| formula | symmetry | system | theory | ΔE vs. the undeformed cell [meV atom⁻¹] | average of the two in-plane principal stresses (tension taken as positive) [GPa] |
|---|---|---|---|---|---|
| orthorhombic NbSe₈W₃ | #25 | (010) biaxial strain, ε = -2% | LDA | 12.55 | -5.247 |